{"compound": "WMoAl2", "space_group": "P4mm", "system": "neutral W vacancy, 32-atom cell", "method": "DFT-HSE06", "density of states within about 0.4 eV of the Fermi energy [states/eV per atom]": 0.370}
{"compound": "Ti2TaSb", "space_group": "P4/mmm", "system": "(110) surface, 9.7 Å film", "method": "SOGGA", "vacuum work function [eV]": 4.30}